gaseous Mo(NH2)3Cl2 | ωB97M-V//ωB97X-D3(BJ) | spin multiplicity M of the ground electronic state 2
4H-SiC (space group P63mc), Mg on Si's site next to P on Si's site, in its lowest form at each charge | HSE (remark: not checked against measurements) | change in defect formation energy at -1.5% volumetric strain under hydrostatic deformation, charge state 0 103 meV | change in defect formation energy at +1.5% volumetric strain under hydrostatic deformation, charge state 0 -103 meV | ΔE_form (-2% biaxial strain, (001) plane, q = 0) 218 meV | ΔE_form (+2% biaxial strain, (001) plane, q = 0) -275 meV | strain-induced shift in formation energy for the lowest-energy defect orientation, uniaxial stress along [100], -1% strain, q = 0 8 meV | strain-induced shift in formation energy for the lowest-energy defect orientation, uniaxial stress along [100], +1% strain, q = 0 -97 meV
adsorbate-free Pt(111) surface, ordered monolayer of the sulfonic acid C6H6O3S (R-SO3H → RSO3* + ½ H2, R = phenyl), grafting density 4.28 molecules/nm², 2 per simulation cell | rev-vdW-DF2 (remark: this kind of calculation missed its lab check; includes a rearrangement of the surface) | coating thickness t (highest atom of the surface before coating to highest atom of the monolayer, H ignored) 7.3 Å
amorphous Ga-Zn mixed oxide with a molar Ga-to-Zn ratio of 1:2, O atom (bonded to 4 Zn at 1.92 to 2.11 Å), quenched structure 7, no defects | LAK on r2SCAN geometries (remark: such values missed their lab check; a learned potential made the glass) | ¹⁷O NMR quadrupolar coupling parameter C_Q 1.61 MHz
single-layer Al2O3 with an α-In2Se3-type structure, in a form that is polar, but stacked as AbBaC, on its own relaxed lattice | r2SCAN+rVV10 (remark: not checked against measurements) | energy relative to the polar phase 6.41 meV per 5-atom cell
bare (0001) β-Si3N4, F atom (in C2F2; bonded to C; F-C 1.34 Å) of reacted hexafluorobutadiene (split into C2F3 (on N and Si), C2F2 (on N and Si) and F (on Si)), θ = 0.67 nm⁻² | PBEsol ΔSCF on r2SCAN+rVV10 geometries (remark: its lab check passed, but had no case like this; the surface is metastable, as it has a lower form; other products may be lower) | BE(F 1s) relative to E_vac of the surface prior to adsorption (single-line experimental calibration) 692.44 eV
the reaction CoCp2* → Co(Cp)* + (Cp)* on Co/Si-terminated CoSi(100) | harmonic transition-state theory on optB88-vdW//rev-vdW-DF2 (remark: the same calculation in rev-vdW-DF2 missed its lab check on barriers; the path may rise further; only an estimate, as no saddle converged) | log10 k_f(200 °C) in s⁻¹ 0.8 | log10 k_f(300 °C) in s⁻¹ 2.9 | log10 k_f(400 °C) in s⁻¹ 4.4 | base-10 logarithm of the per-site reverse rate constant in s⁻¹ at 300 °C and unit coverages -12.9 | reactive sticking coefficient at 300 °C (log10) -3.6
a single Ni adatom on Si(100)-(2×1), with one Cl on each dimer atom | rev-vdW-DF2 (remark: the same calculation in r2SCAN+rVV10 missed its lab check on barriers; the adatom is metastable, as it's lower once it enters or rearranges the surface; it may sink or react before it hops; it lies within the top layers, so is no ordinary adatom; the saddle lies beneath the surface) | activation energy for adatom hopping along the easiest direction 0.622 eV
the reaction Al(C2H5)Cl2* → Al(C2H5)Cl* + Cl* on D023-ZrAl3(110) | non-spin-polarized r2SCAN+rVV10//rev-vdW-DF2 in VASP (remark: the same calculation in rev-vdW-DF2 missed its lab check; these minima needn't be the lowest) | forward reaction barrier relative to the local minimum directly before the TS 0.156 eV | activation energy for the back reaction from the local minimum just after the saddle point 0.141 eV
MoO2Br2* dissociation into MoO2Br* and Br* on Si-terminated Mo3Si(110) with 5.9 preadsorbed I atoms per nm², surface cell area 1.35 nm² | harmonic transition-state theory on r2SCAN+rVV10//rev-vdW-DF2 (remark: the same calculation in rev-vdW-DF2 missed its lab check on clean surfaces' barriers; the layer rearranges into a higher form than its reference, and a lower one may exist; the barrier may be far too high, as the path may not begin at the reactant's lowest pose; only an estimate, as no saddle converged; may be too fast, as any rise to the separated fragments isn't counted) | log10 k_f(200 °C) in s⁻¹ 7.3 | log10 k_f(300 °C) in s⁻¹ 8.2 | log10 k_f(400 °C) in s⁻¹ 8.8
fivefold-coordinated site on the α-AlF3 (01-12) surface, reaction Al* + F* + Hdmae(g) → Al(dmae)* + HF(g) (dmae = 2-dimethylaminoethoxide) at a top Al atom (originally bonded to 5 F), 1.92 nm² surface cell | r2SCAN+rVV10 (remark: not checked against measurements) | reaction energy of the ligand uptake step -0.99 eV
free-standing rutile (P42/mnm) TiO2(110) slab with 6 cation layers, 1 Mg_Ti and 1 V_O in a bare 2×1 cell of 38 Å², dopants in the first subsurface cation layer | one-shot HSE06 on r2SCAN+rVV10 orbitals and geometries (remark: not checked against measurements) | solution energy (taking up rock-salt MgO and giving off rutile TiO2) 1.458 eV per Mg
BAs (space group F-43m), O on As's site at the B core of the 30° Shockley partial, Burgers vector 1/6⟨112⟩, line along ⟨110⟩, glide plane (111), core structure: glide set, with its core atoms paired along the line, one defect per 13.5 Å of line | r²SCAN (remark: not checked against measurements) | charge transition level ε(+1/0) at the dislocation core, relative to the bulk VBM 0.31 eV | +1/0 charge-state transition energy in the bulk crystal, away from the dislocation, referenced to the bulk valence band edge 0.07 eV | 0/-1 charge-state transition energy in the bulk crystal, away from the dislocation, referenced to the bulk valence band edge 0.67 eV
titanium silicon carbide (Ti3SiC2) (space group P63/mmc, #194), Mn diffusion by exchange with a vacancy, substitutional on the Si site, paired with V_Si | r²SCAN | manganese Bader net charge in the minimum-energy state -0.28 e | magnetic moment of Mn in the lowest-energy state 3.55 Bohr magnetons | relaxation volume in the lowest-energy state 4.4 Å^3 | shortest Mn-Ti distance in the lowest-energy state 2.75 Å | shortest Mn-Si distance in the lowest-energy state 2.82 Å
a-InGaZnO4 surface with an areal OH density of 6.9 × 10¹⁴ cm⁻², reaction O-H* + SiHCl3 → O-SiHCl2* + HCl (first ligand exchange), 1.16 nm² supercell | transition-state theory on rev-vdW-DF2//r2SCAN+rVV10 (remark: r2SCAN+rVV10 missed its lab check on barriers; a higher saddle may lie on the way; one patch of a glass that a learned potential made; other bonds change too) | log10(k_f/s⁻¹) at 100 °C starting from the adsorbed pre-reaction complex 3.2 | log10(k_f/s⁻¹) at 200 °C starting from the adsorbed pre-reaction complex 5.4 | log10(k_f/s⁻¹) at 300 °C starting from the adsorbed pre-reaction complex 6.9 | log10(k_f/s⁻¹) at 400 °C starting from the adsorbed pre-reaction complex 7.9
the gas-phase dissociative ionization e⁻ + NbPhCl4 → NbCl4 + Ph⁺ + 2 e⁻ | ωB97M-V//ωB97X-D3(BJ) (remark: not checked against measurements) | thermodynamic energy threshold E_thr at 0 K 10.08 eV